Calculated properties

LaNiSi (space group I41md) | r2SCAN | 300 K resistivity of 8-nm-wide square nanowires calculated with the r²SCAN functional 118.5 micro-ohm cm
AlCu3 (space group P6_3/mmc) | r2SCAN | 300 K resistivity of 8-nm-wide square nanowires calculated with the r²SCAN functional 11.6 micro-ohm cm
NiLiSb2 (space group P-3m1) | r2SCAN | 300 K resistivity of 8-nm-wide square nanowires calculated with the r²SCAN functional 26.9 micro-ohm cm
TiSiS (space group P4/nmm) | r2SCAN | 300 K resistivity of 8-nm-wide square nanowires calculated with the r²SCAN functional 57.0 micro-ohm cm